Calculated properties

We ran GW (G0W0@PBEsol) on InAlScYN4 [P2/m] and found that its theoretical band gap is 2.39 eV.
When SiGe [Pmma] is calculated with r2SCAN+SOC, the theoretical band gap is 0.56 eV. In experiments on Si0.5Ge0.5 (alloy, amorphous), the optical gap is 1.45 eV (film, hydrogenated a-Si,Ge:H, about 50 at.% Ge, glow discharge, Tauc plot).
We ran MS-PBEl on the (100) surface of Cu3Al5 [C2/m] (13.9 Å film) and found that its theoretical band gap is 0.00 eV.
When Cu4Mg2Ca (101) [I4/mcm] (d_slab = 11.1 Å) is calculated with DFT-HSE06, the theoretical band gap is 0.00 eV.